Calculated properties

| crystal | symmetry | case | method | result |
|---|---|---|---|---|
| Rb3As4OBr4Cl2F7 | P1 | - | r²SCAN | bulk modulus 9 GPa |
| ErIrBe4 | F-43m | element: Ir | r2SCAN, harmonic | root-mean-square displacement of Ir along one axis at 298 K by r2SCAN 0.074 Å |
| LiAgGaAlO4 | Pc | - | r2SCAN+rVV10 | electrons' distance to the next band at their edge 4.04 eV; holes' least distance to the next band, among the states near their edge 0.03 eV; hole mass in the lightest direction 0.81 mₑ; hole mass in the heaviest direction 8.20 mₑ; distance from the holes' edge to the other spin's 0.00 eV; holes' distance to the next band at their edge 0.12 eV |
| NbBO4 | I41/a | - | HSE06 | calculated least direct gap 4.11 eV |